DFT results

We ran rev-vdW-DF2 on In substituting for Mo (next to 6 S) in TiMoS3Te (P3m1) (1 in 6) and found that its density of states within about 0.4 eV of the Fermi level is 0.574 states/eV per atom.
When a neutral missing N atom (V_N) in SrRh₂B₂N (I4/mmm, #139) (30-atom supercell, elemental reference states) is calculated with PET-OMAD-S (machine-learned potential), the formation energy is 1.94 eV.